DFT-r2SCAN gives intermetallic Ce₂NiIr in P2₁/m, No. 11 a m(Ni) of -0.08 Bohr magnetons and a m(Ir) of -0.06 Bohr magnetons.
DFT-r2SCAN predicts that intermetallic V₂FeGa in Ama2, No. 40 has a m(Fe) of 2.14 Bohr magnetons.